First-principles data

| crystal | space group | case | method | calculated energy band gap [eV] | measured |
|---|---|---|---|---|---|
| Ga₂GeSe | #122 | - | GW (G0W0 from r²SCAN) | 1.38 | - |
| Rb₂MgCl₂I₂ | #139 | (100) surface, 7.6 Å film | HISS+SOC | 4.19 | - |
| RhBi₂ | #14 | (010) surface, 3.4 Å film | DFT (PBEsol) | 0.00 | bulk RhBi2 (phase not stated): band gap 0 eV (a metal, no gap) |
| NbTi2SiC4 | P3m1 | (11-20) surface, 4.9 Å film | optB88-vdW | 0.00 | - |
| Ag₅Cu | #123 | (110) surface, 4.0 Å film | HISS | 0.00 | - |
| MgCdZn2S4 | I-42m | - | HSE06 hybrid DFT | 3.19 | - |
| RuIr₄ | #87 | (110) surface, 8.5 Å film | HSE06 hybrid DFT | 0.00 | - |
| YTiVIr₂ | #22 | - | DFT-LDA | 0.00 | - |
| La2PtPd | - | (11-20) film, about 8 Å thick ({110} on the underlying cubic axes) | HSEsol | 0.00 | - |
| Ti₈ZnSb₂ | #12 | (001) surface, 19.1 Å film | HSE06 hybrid DFT | 0.00 | - |
| Ga₅NP₃As | #160 | (112̄0) surface, 3.8 Å film | HISS | 3.21 | - |
| HfZr₂Cu | #123 | - | r²SCAN+D3(BJ)-ATM+SOC | 0.00 | - |